Relaxed structures from a DFT study of Ta on Al's site in InAl3As4 (P-43m)

They can include metastable forms and reference structures, such as a clean host or a free molecule. Learned potentials proposed many of the starting structures, and made any amorphous part.

A periodic cell (Al17As24In6Ta, charge +2), relaxed in HSE06 with forces of up to 0.20 eV/Å left:
48
Lattice="-5.7807 -5.7807 5.7807 -5.7807 5.7807 5.7807 -5.7807 0 -11.5614" pbc="T T T"
As -7.298 1.511 -7.292
Al -8.641 -2.841 -5.814
In -11.527 0.023 -5.81
In -5.71 -0.021 -5.758
Al -8.704 2.941 -5.744
As -10.056 -4.263 -4.261
As -7.278 -1.499 -4.283
As -10.061 1.512 -4.279
Ta -11.566 -2.872 -2.884
Al -8.625 0.049 -2.935
Al -2.891 -0.014 -2.891
Al -11.562 2.897 -2.892
Al -5.778 2.886 -2.872
As -7.267 -4.268 -1.515
As -10.025 -1.504 -1.511
As -4.268 -1.514 -1.509
As -13.066 1.517 -1.504
As -7.275 1.498 -1.497
As -10.049 4.257 -1.51
Al -8.626 -2.938 0.037
In -11.599 0.026 0.025
In -5.771 -0.017 -0.009
In -0.07 -0.021 -0.027
Al -8.658 2.881 0.002
As -10.053 -4.266 1.522
As -13.06 -1.507 1.518
As -7.284 -1.499 1.501
As -10.037 1.489 1.495
As -4.296 1.51 1.513
As -7.292 4.269 1.507
Al -2.926 -0.028 2.838
Al -5.788 -2.894 2.873
Al -14.42 -0.026 2.942
Al -8.671 -0.018 2.89
Al -11.537 2.886 2.878
Al -5.809 2.883 2.9
As -7.294 -4.265 4.26
As -10.06 -1.5 4.277
As -4.284 -1.511 4.268
As -7.309 1.491 4.288
As -4.29 4.278 4.281
Al -8.719 -2.936 5.746
In -11.57 -0.016 5.784
Al -8.687 2.88 5.783
As -7.318 -1.503 7.294
As -10.072 1.498 7.28
As -7.293 4.26 7.288
Al -8.721 0.047 8.716

A periodic cell (Al17As24In6Ta, charge +1, net moment 1 μB), relaxed in HSE06 with forces of up to 0.12 eV/Å left:
48
Lattice="-5.7807 -5.7807 5.7807 -5.7807 5.7807 5.7807 -5.7807 0 -11.5614" pbc="T T T"
As -7.349 1.494 -7.286
Al -8.634 -2.87 -5.811
In -11.549 -0.01 -5.78
In -5.731 0 -5.795
Al -8.705 2.912 -5.755
As -9.997 -4.281 -4.276
As -7.266 -1.492 -4.298
As -10.066 1.502 -4.275
Ta -11.563 -2.887 -2.888
Al -8.621 0.041 -2.924
Al -2.889 -0.016 -2.894
Al -11.559 2.892 -2.896
As -7.261 -4.282 -1.517
As -9.975 -1.502 -1.52
As -4.27 -1.52 -1.513
As -13.055 1.507 -1.516
As -7.261 1.512 -1.513
As -10.041 4.262 -1.519
Al -8.623 -2.92 0.018
In -11.571 -0.009 -0.014
In -5.777 -0.018 -0.013
In -0.042 0 0.002
Al -8.659 2.878 -0.007
As -10.038 -4.277 1.501
As -13.047 -1.524 1.496
As -7.28 -1.506 1.507
As -10.045 1.484 1.484
As -4.296 1.497 1.509
As -7.287 4.263 1.504
Al -11.541 -2.898 2.883
Al -5.798 -2.898 2.89
Al -14.409 -0.031 2.905
Al -8.669 -0.011 2.885
Al -2.931 -0.033 2.868
Al -11.544 2.883 2.869
Al -5.798 2.88 2.901
As -7.302 -4.276 4.273
As -10.057 -1.506 4.263
As -4.291 -1.527 4.28
As -7.297 1.485 4.291
As -4.295 4.283 4.287
Al -8.716 -2.919 5.757
In -11.559 -0.017 5.782
Al -8.68 2.88 5.784
As -7.363 -1.501 7.293
As -10.078 1.511 7.287
As -7.295 4.265 7.291
Al -8.718 0.039 8.697

A periodic cell (Al17As24In6Ta, net moment 2 μB), relaxed in HSE06:
48
Lattice="-5.7807 -5.7807 5.7807 -5.7807 5.7807 5.7807 -5.7807 0 -11.5614" pbc="T T T"
As -10.072 -1.523 -7.268
As -7.353 1.474 -7.257
Al -8.64 -2.891 -5.796
In -5.776 -0.006 -5.786
Al -8.705 2.889 -5.761
As -9.998 -4.303 -4.299
As -7.276 -1.507 -4.27
As -10.072 1.501 -4.264
Ta -11.566 -2.887 -2.887
Al -8.639 0.029 -2.897
Al -2.891 -0.002 -2.89
Al -11.564 2.893 -2.891
As -7.278 -4.283 -1.503
As -9.984 -1.481 -1.485
As -4.274 -1.506 -1.502
As -13.056 1.503 -1.516
As -7.267 1.526 -1.51
As -10.051 4.275 -1.513
Al -8.638 -2.895 0.02
In -11.551 -0.001 -0.007
In -5.788 -0.006 -0.004
Al -8.672 2.892 -0.005
As -10.045 -4.282 1.495
As -13.053 -1.52 1.488
As -7.282 -1.501 1.525
As -1.512 -1.503 1.513
As -10.057 1.512 1.504
As -4.287 1.497 1.504
As -7.288 4.277 1.5
Al -11.548 -2.892 2.87
Al -5.798 -2.892 2.91
Al -14.42 -0.023 2.886
Al -8.672 0.01 2.89
Al -2.926 -0.024 2.895
Al -11.557 2.889 2.897
Al -5.79 2.889 2.883
As -7.301 -4.28 4.286
As -10.061 -1.503 4.254
As -7.29 1.513 4.277
As -4.287 4.27 4.27
Al -8.706 -2.895 5.764
In -11.553 -0.007 5.78
In -5.793 -0.001 5.783
Al -8.674 2.892 5.789
In -5.785 5.776 5.782
As -7.359 -1.479 7.265
As -10.079 1.525 7.292
Al -8.706 0.028 8.677

A periodic cell (Al17As24In6Ta, charge -1, net moment 3 μB), relaxed in HSE06:
48
Lattice="-5.7807 -5.7807 5.7807 -5.7807 5.7807 5.7807 -5.7807 0 -11.5614" pbc="T T T"
As -7.297 -1.49 -10.038
As -7.395 1.478 -7.261
As -10.072 -1.538 -7.245
Al -8.623 -2.905 -5.778
In -5.794 0.013 -5.814
Al -8.725 2.877 -5.78
In -11.547 -5.762 -5.747
In -11.587 -0.033 -5.74
As -9.957 -4.294 -4.289
As -7.258 -1.505 -4.271
As -10.072 1.492 -4.255
Ta -11.57 -2.907 -2.885
Al -8.636 0.013 -2.89
Al -2.893 0.005 -2.891
Al -11.565 2.885 -2.892
As -7.265 -4.282 -1.508
As -9.953 -1.502 -1.502
As -4.273 -1.498 -1.497
As -13.054 1.494 -1.524
As -7.27 1.54 -1.519
As -10.047 4.286 -1.524
Al -8.627 -2.885 0.01
In -11.532 -0.035 -0.046
In -5.8 0.003 -0.006
Al -8.678 2.902 -0.009
As -10.042 -4.281 1.481
As -13.052 -1.535 1.464
As -7.279 -1.496 1.536
As -10.065 1.51 1.491
As -4.3 1.498 1.508
As -7.288 4.286 1.497
Al -11.546 -2.887 2.856
Al -5.8 -2.89 2.925
Al -14.4 -0.023 2.866
Al -8.671 0.029 2.889
Al -2.947 -0.022 2.915
Al -11.548 2.891 2.893
Al -5.799 2.89 2.888
As -10.061 -1.497 4.244
As -7.306 -4.282 4.299
As -7.281 1.509 4.289
As -4.308 4.276 4.271
Al -8.716 -2.885 5.775
In -11.542 0.002 5.78
Al -8.666 2.901 5.793
As -7.389 -1.495 7.279
As -10.077 1.538 7.298
Al -8.709 0.015 8.671

A periodic cell (Al17As24In6Ta, charge -2, net moment 4 μB), relaxed in HSE06:
48
Lattice="-5.7807 -5.7807 5.7807 -5.7807 5.7807 5.7807 -5.7807 0 -11.5614" pbc="T T T"
As -7.29 -1.485 -10.035
As -10.058 -1.535 -7.26
As -7.4 1.489 -7.234
Al -8.62 -2.916 -5.794
In -5.794 0.033 -5.813
Al -8.725 2.866 -5.763
In -11.544 -5.748 -5.749
As -9.956 -4.277 -4.316
As -7.264 -1.512 -4.277
As -10.082 1.474 -4.256
Ta -11.571 -2.93 -2.882
Al -5.779 -2.889 -2.886
Al -8.661 -0.014 -2.884
Al -2.894 -0.002 -2.89
Al -11.564 2.866 -2.891
As -7.275 -4.277 -1.497
As -9.965 -1.528 -1.479
As -4.282 -1.495 -1.494
As -13.042 1.475 -1.525
As -7.284 1.537 -1.525
As -10.056 4.29 -1.526
Al -8.641 -2.884 0.026
In -11.523 -0.044 -0.033
In -5.809 0.01 -0.004
Al -8.683 2.911 -0.013
As -10.047 -4.281 1.5
As -13.065 -1.527 1.477
As -7.274 -1.49 1.55
As -10.064 1.523 1.498
As -4.294 1.505 1.497
As -7.283 4.289 1.495
Al -11.56 -2.88 2.857
Al -5.788 -2.884 2.924
Al -14.421 0.003 2.865
Al -8.669 0.04 2.892
Al -2.932 0 2.915
Al -5.789 2.896 2.887
As -10.068 -1.491 4.233
As -7.3 -4.284 4.283
As -7.278 1.526 4.287
As -4.297 4.271 4.277
Al -8.705 -2.883 5.757
In -11.538 0.009 5.778
In -5.81 -0.048 5.806
Al -8.661 2.914 5.796
As -7.372 -1.522 7.252
As -10.063 1.534 7.301
Al -8.684 -0.011 8.66

A periodic cell (Al17As24In6Ta, charge -4, net moment 2 μB), relaxed in HSE06:
48
Lattice="-5.7807 -5.7807 5.7807 -5.7807 5.7807 5.7807 -5.7807 0 -11.5614" pbc="T T T"
As -7.294 -1.478 -10.016
As -7.685 1.37 -7.194
In -5.467 0.416 -6.202
Al -8.756 2.933 -5.759
In -11.507 -5.666 -5.651
Al -8.577 -2.861 -5.709
In -11.597 -0.076 -5.658
As -7.048 -1.355 -4.474
As -10.091 1.55 -4.257
As -9.889 -4.25 -4.184
As -12.992 -1.648 -4.098
Al -8.451 0.124 -3.055
Al -5.824 -2.831 -2.931
Al -14.426 -0.03 -2.901
Al -11.582 2.868 -2.852
Al -2.878 -0.051 -2.753
Ta -11.458 -3.169 -2.463
As -9.868 -1.265 -1.711
As -9.958 4.219 -1.57
As -7.265 -4.301 -1.535
As -13.079 1.495 -1.481
As -7.2 1.564 -1.486
As -4.298 -1.556 -1.431
Al -9.291 -3.269 -0.519
In -11.412 0.021 -0.089
Al -8.655 2.887 0.02
In -5.889 -0.103 0.067
As -7.446 -1.657 1.427
As -12.909 -1.564 1.396
As -4.369 1.48 1.508
As -10.028 1.522 1.561
As -7.286 4.28 1.558
As -9.98 -4.335 1.66
Al -14.291 -0.088 2.807
Al -11.458 -2.882 2.913
Al -5.891 -2.858 2.91
Al -3.072 -0.086 2.89
Al -8.592 -0.043 2.873
Al -5.787 2.883 2.954
As -4.348 -1.6 4.348
As -10.02 -1.459 4.325
As -7.269 1.471 4.337
As -7.31 -4.274 4.383
In -11.573 0.018 5.814
Al -8.665 2.864 5.841
Al -8.675 -2.859 5.896
As -10.078 1.51 7.357
As -10.111 -1.44 10.087

A periodic cell (Al17As24In6Ta, charge -3, net moment 3 μB), relaxed in HSE06:
48
Lattice="-5.7807 -5.7807 5.7807 -5.7807 5.7807 5.7807 -5.7807 0 -11.5614" pbc="T T T"
As -7.292 -1.486 -10.016
As -7.663 1.377 -7.195
In -5.471 0.418 -6.189
Al -8.758 2.924 -5.751
In -11.517 -5.687 -5.659
Al -8.576 -2.85 -5.717
In -11.597 -0.079 -5.671
As -7.061 -1.357 -4.456
As -10.086 1.526 -4.254
As -9.886 -4.263 -4.217
As -13.003 -1.633 -4.114
Al -8.48 0.088 -3.025
Al -5.818 -2.838 -2.928
Al -14.426 -0.035 -2.889
Al -11.572 2.872 -2.851
Al -2.876 -0.035 -2.771
Ta -11.462 -3.155 -2.508
As -9.907 -1.273 -1.646
As -9.973 4.222 -1.552
As -13.072 1.5 -1.488
As -7.211 1.555 -1.493
As -4.306 -1.535 -1.437
Al -9.251 -3.29 -0.519
In -11.452 0.033 -0.049
Al -8.654 2.875 0.021
In -5.885 -0.073 0.078
As -12.929 -1.578 1.413
As -7.431 -1.649 1.43
As -4.343 1.485 1.508
As -7.28 4.283 1.546
As -10.025 1.52 1.565
As -9.981 -4.312 1.655
Al -14.317 -0.096 2.806
Al -11.465 -2.883 2.927
Al -5.881 -2.859 2.903
Al -3.057 -0.091 2.903
Al -8.586 -0.036 2.877
Al -5.785 2.882 2.941
As -13.034 1.46 4.227
As -4.347 -1.598 4.346
As -10.021 -1.455 4.327
As -7.266 1.483 4.332
As -7.298 -4.276 4.368
In -11.56 0.035 5.818
Al -8.67 2.878 5.823
Al -8.669 -2.86 5.874
As -10.065 1.52 7.352
As -10.109 -1.449 10.089

A periodic cell (Al17As24In6Ta, charge +2), relaxed in DD-RSH-CAM with forces of up to 0.16 eV/Å left:
48
Lattice="-5.7807 -5.7807 5.7807 -5.7807 5.7807 5.7807 -5.7807 0 -11.5614" pbc="T T T"
As -7.305 1.511 -7.293
Al -8.64 -2.841 -5.816
In -11.529 0.021 -5.808
In -5.712 -0.02 -5.76
Al -8.705 2.942 -5.742
As -10.049 -4.263 -4.26
As -7.279 -1.499 -4.282
As -10.061 1.512 -4.278
Ta -11.566 -2.871 -2.884
Al -2.891 -0.014 -2.891
Al -8.623 0.05 -2.935
Al -11.562 2.897 -2.892
Al -5.777 2.886 -2.873
As -7.268 -4.267 -1.516
As -10.018 -1.504 -1.512
As -4.267 -1.516 -1.51
As -13.066 1.517 -1.505
As -7.274 1.499 -1.496
As -10.049 4.256 -1.51
Al -8.625 -2.938 0.038
In -11.598 0.024 0.023
In -5.77 -0.017 -0.009
In -0.067 -0.019 -0.026
Al -8.658 2.881 0.001
As -10.052 -4.266 1.523
As -13.059 -1.508 1.518
As -7.283 -1.499 1.502
As -10.036 1.489 1.496
As -4.294 1.512 1.515
As -7.293 4.269 1.508
Al -2.927 -0.03 2.838
Al -5.789 -2.894 2.874
Al -14.419 -0.028 2.943
Al -8.671 -0.018 2.891
Al -11.537 2.886 2.877
Al -5.809 2.883 2.9
As -7.295 -4.266 4.259
As -10.06 -1.501 4.275
As -4.285 -1.512 4.267
As -7.31 1.491 4.287
As -4.288 4.277 4.28
Al -8.721 -2.937 5.744
In -11.571 -0.015 5.783
Al -8.687 2.88 5.783
As -7.326 -1.503 7.294
As -10.072 1.499 7.28
As -7.293 4.259 7.288
Al -8.723 0.048 8.717

A periodic cell (Al17As24In6Ta, charge +1, net moment 1 μB), relaxed in DD-RSH-CAM:
48
Lattice="-5.7807 -5.7807 5.7807 -5.7807 5.7807 5.7807 -5.7807 0 -11.5614" pbc="T T T"
As -7.356 1.494 -7.287
Al -8.633 -2.87 -5.813
In -11.55 -0.013 -5.777
In -5.732 0.002 -5.798
Al -8.707 2.912 -5.753
As -9.99 -4.28 -4.274
As -7.266 -1.492 -4.298
As -10.066 1.502 -4.274
Ta -11.563 -2.887 -2.888
Al -8.619 0.042 -2.925
Al -2.889 -0.017 -2.894
Al -11.559 2.893 -2.896
As -7.262 -4.281 -1.517
As -9.969 -1.503 -1.522
As -4.269 -1.521 -1.514
As -13.054 1.507 -1.517
As -7.26 1.513 -1.512
As -10.04 4.261 -1.519
Al -8.622 -2.92 0.019
In -11.57 -0.011 -0.016
In -5.776 -0.018 -0.013
In -0.04 0.003 0.004
Al -8.66 2.878 -0.007
As -10.037 -4.277 1.501
As -13.047 -1.525 1.496
As -7.28 -1.505 1.509
As -10.045 1.485 1.484
As -4.295 1.498 1.51
As -7.288 4.262 1.505
Al -11.541 -2.898 2.882
Al -5.799 -2.898 2.891
Al -14.407 -0.033 2.905
Al -8.669 -0.01 2.885
Al -2.933 -0.035 2.868
Al -11.544 2.883 2.869
Al -5.798 2.88 2.902
As -7.303 -4.277 4.273
As -10.057 -1.506 4.261
As -4.291 -1.528 4.279
As -7.298 1.485 4.291
As -4.294 4.282 4.287
Al -8.718 -2.919 5.755
In -11.559 -0.017 5.782
Al -8.68 2.88 5.784
As -7.37 -1.501 7.294
As -10.079 1.513 7.287
As -7.295 4.265 7.29
Al -8.721 0.041 8.698

A periodic cell (Al17As24In6Ta, net moment 2 μB), relaxed in DD-RSH-CAM:
48
Lattice="-5.7807 -5.7807 5.7807 -5.7807 5.7807 5.7807 -5.7807 0 -11.5614" pbc="T T T"
As -10.072 -1.525 -7.268
As -7.358 1.473 -7.256
Al -8.638 -2.891 -5.797
In -5.776 -0.005 -5.787
Al -8.707 2.889 -5.761
As -9.992 -4.304 -4.3
As -7.276 -1.508 -4.27
As -10.072 1.501 -4.263
Ta -11.566 -2.887 -2.886
Al -8.637 0.031 -2.897
Al -2.891 -0.003 -2.89
Al -11.564 2.893 -2.891
As -7.278 -4.283 -1.503
As -9.979 -1.48 -1.484
As -4.273 -1.508 -1.503
As -13.056 1.503 -1.518
As -7.267 1.527 -1.51
As -10.05 4.274 -1.514
Al -8.637 -2.895 0.021
In -11.551 -0.001 -0.008
In -5.788 -0.007 -0.004
In -0.005 -0.004 0.002
Al -8.672 2.892 -0.006
As -10.044 -4.281 1.496
As -13.053 -1.522 1.488
As -7.282 -1.501 1.526
As -1.512 -1.503 1.513
As -10.057 1.513 1.505
As -4.287 1.498 1.505
As -7.289 4.276 1.501
Al -11.548 -2.893 2.87
Al -5.799 -2.892 2.911
Al -14.419 -0.024 2.886
Al -8.672 0.01 2.89
Al -2.928 -0.026 2.895
Al -11.558 2.889 2.897
Al -5.789 2.889 2.883
As -7.302 -4.28 4.286
As -10.061 -1.504 4.252
As -7.29 1.514 4.276
As -4.287 4.269 4.27
Al -8.708 -2.895 5.762
In -11.553 -0.007 5.78
In -5.793 -0.001 5.784
Al -8.673 2.893 5.789
As -7.365 -1.478 7.264
As -10.079 1.527 7.292
Al -8.708 0.029 8.677

A periodic cell (Al17As24In6Ta, charge -1, net moment 3 μB), relaxed in DD-RSH-CAM:
48
Lattice="-5.7807 -5.7807 5.7807 -5.7807 5.7807 5.7807 -5.7807 0 -11.5614" pbc="T T T"
As -7.298 -1.49 -10.037
As -7.4 1.478 -7.261
As -10.072 -1.54 -7.244
Al -8.62 -2.905 -5.779
In -5.793 0.015 -5.816
Al -8.728 2.877 -5.78
In -11.548 -5.76 -5.746
In -11.586 -0.034 -5.739
As -9.952 -4.294 -4.289
As -7.258 -1.505 -4.272
As -10.071 1.492 -4.253
Ta -11.57 -2.907 -2.885
Al -8.633 0.014 -2.89
Al -2.893 0.005 -2.891
Al -11.565 2.885 -2.892
As -7.265 -4.281 -1.508
As -9.947 -1.501 -1.502
As -4.273 -1.5 -1.499
As -13.054 1.494 -1.526
As -7.27 1.542 -1.518
As -10.046 4.286 -1.526
Al -8.624 -2.886 0.011
In -11.533 -0.035 -0.047
In -5.8 0.003 -0.006
Al -8.678 2.903 -0.009
As -10.041 -4.28 1.482
As -13.053 -1.537 1.463
As -7.279 -1.495 1.538
As -10.066 1.51 1.49
As -4.3 1.499 1.508
As -7.289 4.285 1.498
Al -11.546 -2.887 2.856
Al -5.8 -2.89 2.925
Al -14.398 -0.024 2.866
Al -8.671 0.03 2.889
Al -2.949 -0.024 2.915
Al -11.548 2.891 2.892
Al -5.799 2.89 2.888
As -10.061 -1.497 4.241
As -7.307 -4.281 4.299
As -7.28 1.509 4.291
As -4.309 4.276 4.271
Al -8.719 -2.886 5.772
In -11.542 0.001 5.78
Al -8.665 2.902 5.793
As -7.395 -1.495 7.278
As -10.078 1.54 7.297
Al -8.712 0.016 8.671

A periodic cell (Al17As24In6Ta, charge -2, net moment 4 μB), relaxed in DD-RSH-CAM:
48
Lattice="-5.7807 -5.7807 5.7807 -5.7807 5.7807 5.7807 -5.7807 0 -11.5614" pbc="T T T"
As -7.29 -1.486 -10.034
As -10.058 -1.536 -7.259
As -7.407 1.489 -7.234
Al -8.615 -2.916 -5.797
In -5.792 0.035 -5.815
Al -8.729 2.867 -5.761
In -11.546 -5.746 -5.748
As -9.948 -4.277 -4.316
As -7.263 -1.51 -4.279
As -10.082 1.473 -4.254
Ta -11.57 -2.934 -2.881
Al -5.78 -2.889 -2.887
Al -8.657 -0.012 -2.883
Al -2.894 -0.003 -2.889
Al -11.564 2.866 -2.891
As -7.275 -4.276 -1.498
As -9.961 -1.527 -1.478
As -4.281 -1.497 -1.496
As -13.043 1.474 -1.528
As -7.285 1.538 -1.523
As -10.055 4.289 -1.527
Al -8.638 -2.884 0.028
In -11.524 -0.042 -0.033
In -5.808 0.009 -0.005
Al -8.684 2.911 -0.013
As -10.046 -4.28 1.501
As -13.065 -1.528 1.475
As -10.064 1.523 1.498
As -4.294 1.505 1.498
As -7.285 4.288 1.497
As -7.274 -1.489 1.551
Al -11.561 -2.88 2.857
Al -5.788 -2.883 2.923
Al -14.418 0 2.867
Al -8.669 0.04 2.893
Al -2.936 -0.003 2.913
Al -5.788 2.896 2.888
As -10.068 -1.491 4.231
As -7.301 -4.282 4.282
As -7.277 1.525 4.288
As -4.298 4.272 4.278
Al -8.707 -2.884 5.755
In -11.538 0.008 5.779
In -5.81 -0.046 5.806
Al -8.66 2.914 5.795
As -7.376 -1.522 7.253
As -10.063 1.536 7.299
Al -8.687 -0.01 8.66

A periodic cell (Al17As24In6Ta, charge -4, net moment 2 μB), relaxed in DD-RSH-CAM with forces of up to 0.13 eV/Å left:
48
Lattice="-5.7807 -5.7807 5.7807 -5.7807 5.7807 5.7807 -5.7807 0 -11.5614" pbc="T T T"
As -7.297 -1.476 -10.009
As -10.124 -1.61 -7.207
As -7.686 1.369 -7.195
In -5.464 0.414 -6.199
Al -8.758 2.932 -5.761
Al -8.571 -2.865 -5.705
In -11.601 -0.079 -5.659
In -11.508 -5.665 -5.647
As -7.042 -1.346 -4.488
As -10.09 1.55 -4.257
As -9.892 -4.243 -4.175
As -12.988 -1.65 -4.095
Al -8.44 0.133 -3.065
Al -5.83 -2.825 -2.936
Al -14.425 -0.032 -2.904
Al -11.581 2.87 -2.853
Al -2.882 -0.058 -2.745
Ta -11.463 -3.154 -2.453
As -9.855 -1.261 -1.725
As -9.952 4.215 -1.572
As -7.264 -4.298 -1.537
As -13.081 1.495 -1.487
As -7.201 1.574 -1.488
As -4.303 -1.565 -1.424
Al -9.284 -3.257 -0.51
In -11.41 0.019 -0.095
Al -8.657 2.886 0.028
In -5.904 -0.11 0.07
As -7.467 -1.682 1.417
As -12.909 -1.567 1.394
As -4.367 1.48 1.501
As -10.033 1.52 1.569
As -7.287 4.281 1.564
As -9.971 -4.335 1.665
Al -14.287 -0.088 2.804
Al -11.454 -2.881 2.911
Al -5.896 -2.851 2.91
Al -3.079 -0.089 2.894
Al -8.583 -0.046 2.864
Al -5.79 2.876 2.952
As -10.01 -1.459 4.314
As -7.276 1.474 4.34
As -7.312 -4.271 4.378
In -11.571 0.016 5.812
Al -8.671 -2.855 5.894
Al -8.667 2.863 5.851
As -10.084 1.514 7.368
As -10.112 -1.441 10.082

A periodic cell (Al17As24In6Ta, charge -3, net moment 3 μB), relaxed in DD-RSH-CAM:
48
Lattice="-5.7807 -5.7807 5.7807 -5.7807 5.7807 5.7807 -5.7807 0 -11.5614" pbc="T T T"
As -7.293 -1.487 -10.014
As -7.665 1.378 -7.198
In -5.478 0.411 -6.176
Al -8.76 2.925 -5.751
In -11.516 -5.683 -5.655
Al -8.575 -2.85 -5.719
In -11.596 -0.079 -5.671
As -7.059 -1.355 -4.459
As -10.086 1.528 -4.253
As -9.882 -4.258 -4.212
As -13.008 -1.634 -4.114
Al -8.475 0.094 -3.028
Al -5.817 -2.839 -2.928
Al -14.429 -0.035 -2.889
Al -2.875 -0.038 -2.768
Al -11.572 2.872 -2.85
Ta -11.465 -3.147 -2.512
As -9.899 -1.273 -1.653
As -7.254 -4.318 -1.554
As -9.972 4.223 -1.553
As -13.074 1.5 -1.489
As -7.211 1.559 -1.493
As -4.305 -1.538 -1.438
Al -9.248 -3.288 -0.514
In -11.45 0.031 -0.052
Al -8.655 2.875 0.021
In -5.888 -0.075 0.078
As -7.438 -1.657 1.426
As -12.928 -1.581 1.412
As -4.342 1.485 1.509
As -7.282 4.281 1.548
As -10.024 1.52 1.566
As -9.977 -4.311 1.659
Al -14.313 -0.096 2.805
Al -11.464 -2.882 2.927
Al -5.885 -2.86 2.901
Al -3.059 -0.094 2.903
Al -8.585 -0.038 2.875
Al -5.785 2.881 2.941
As -4.347 -1.603 4.344
As -10.019 -1.455 4.324
As -7.267 1.482 4.33
As -7.3 -4.274 4.368
In -11.56 0.037 5.819
Al -8.669 2.877 5.823
Al -8.672 -2.86 5.872
As -10.064 1.524 7.355
As -10.11 -1.448 10.089
